| Compound | Space group | System | Theory | Remark | Result |
|---|---|---|---|---|---|
| 4H-SiC | P63mc | Ag on Si's site, in its lowest form at each charge | DFT-HSE06 | the spin is unsure; not checked against measurements | ΔV$_{rel}$ (q = -1, E$_{F}$ = E$_{V}$) 9.2 Å3; relaxation volume in charge state -1 with the Fermi level at the conduction band minimum 8.8 Å3; dΔE_f/dε for (001) in-plane biaxial strain (positive in tension), q = -1, ε$_{F}$ = 0 at the VBM -134 meV/%; strain derivative of the defect formation energy under uniaxial tension along [100], charge state -1, Fermi level at the VBM -53 meV/% |
| monoclinic HfO2 | P21/c | interstitial Ca, in the lowest form on its migration path | DFT-HSE06 | a rival form or path lies close; not checked against measurements | ΔV$_{rel}$ (q = +2, E$_{F}$ = E$_{V}$) 14.8 Å3; relaxation volume in charge state +2 with the Fermi level at the conduction band minimum 14.9 Å3 |
| wurtzite GaN | P63mc | interstitial Ti, in the lowest form on its migration path | DFT-HSE06 | not checked against measurements | ΔV$_{rel}$ (q = +2, E$_{F}$ = E$_{V}$) 14.4 Å3; relaxation volume in charge state +2 with the Fermi level at the conduction band minimum 26.6 Å3 |
| theta-Al$_{2}$O$_{3}$ | - | Ge at an interstitial site, in the lowest form on its migration path | DFT-PBEsol | not checked against measurements | relaxation volume in charge state 0 21.2 Å3 |
| Si | - | As–vacancy pair (E center), in its lowest form at each charge | HSEsol | - | ΔV$_{rel}$ (q = +1, E$_{F}$ = E$_{V}$) -13.5 Å3; relaxation volume in charge state +1 with the Fermi level at the conduction band minimum -16.2 Å3; lower bound over defect orientations of the formation energy change per unit tensile biaxial strain in the (001) plane, charge +1, Fermi level at VBM 55 meV/%; maximum dE_f/dε over defect orientations for biaxial tensile strain in the (001) plane, q = +1, E$_{F}$ at the VBM 204 meV/%; lowest slope of formation energy vs. tensile strain among defect orientations, uniaxial stress along [110], charge +1, Fermi level at the valence band maximum -18 meV/%; upper limit over orientations of the formation energy vs. tensile strain slope, uniaxial stress along [110], charge +1, Fermi energy at the valence band edge 183 meV/% |